According to r2SCAN+rVV10, a full inhibitor layer of ethanol (bound by EtOH + OH* → C2H5O* + H2O) on amorphous Al2O3 with 7.2 OH per 100 Å² of surface (inhibitor coverage 5.4 nm⁻² (molecules), 1.11 nm² cell) (remark: one patch of a glass that a learned potential made; the slab has a lower form) has a mean oxygen-aluminum bond length to the surface of 1.82 Å, a mean net Bader charge of the largest adsorbed fragment per molecule of -0.87 e and a μ_cell(inhibited) − μ_cell(uninhibited), positive for the positive end outward of 0.18 e Å.